Simulation summary

| Crystal | Space group | Theory | Result |
|---|---|---|---|
| CoHfCl6 | C2/c | r2SCAN+U+rVV10 | hole effective mass along b 8.1 mₑ; effective mass of holes in the a direction 8.7 mₑ; c-axis hole effective mass 33 mₑ |
| Na3MnH8 | I-42m | r2SCAN meta-GGA | hole effective mass in the ab plane 5.1 mₑ |